Calculated properties

* bcc Cr, substitutional Sb impurity, site fraction 1/32: r2SCAN+rVV10 energy of substitution 1.1 eV
* In₅As₂Sb₃ [C2/m], neutral Sb monovacancy (site 1 of 2), 30-atom supercell: PBEsol density of states within about 0.4 eV of the Fermi energy 0.466 states/eV per atom
* (101̄0)-oriented Pt₂Si₃ surface [P6₃/mmc], film thickness 13.5 Å: PBEsol vacuum work function 5.0 eV
* plattnerite (PbO₂), (001) facet, film thickness 8.5 Å: MACE-MPA-0 (machine-learned potential) surface formation energy 1.2 J/m2
* (110)-oriented Fe₃PtPd₂ surface [Pmmm], film thickness 4.3 Å: HSE06 computed VBM–CBM gap 0.0 eV
* ScCuIn [P6₃/mmc], neutral Sc interstitial, 36-atom supercell: HSE12 density of states within about 0.4 eV of the Fermi energy 0.427 states/eV per atom
* (100)-oriented BaCa₂Au₂ surface [I4/mmm], film thickness 9.6 Å: HSE06 (remark: doubtful) density of states within about 0.2 eV of the Fermi energy 0.565 states/eV per atom
* Sc₃O [R3̄c], La replacing Sc, site fraction 1/24: r2SCAN density of states within about 0.4 eV of the Fermi energy 1.012 states/eV per atom
* SrYO [P1̄]: HSE06 density of states within about 0.4 eV of the Fermi energy 0.559 states/eV per atom
* (001)-oriented Hf₃N₄ surface [C2/m], film thickness 16.2 Å: PBEsol electron affinity (EA) 4.3 eV
* Hf₂Ir₅Pt [Pbam], neutral interstitial H, 32-site supercell, all Δμ = 0 relative to the elemental phases: vdW-DF-cx (remark: doubtful: it includes the strain energy of another functional's geometry) energy of formation 0.1 eV
* (112̄0)-oriented Sc₄Pt₂CuZn surface [R3̄m], film thickness 11.5 Å: HSE06 (remark: doubtful: it includes the strain energy of another functional's geometry) surface formation energy 1.3 J/m2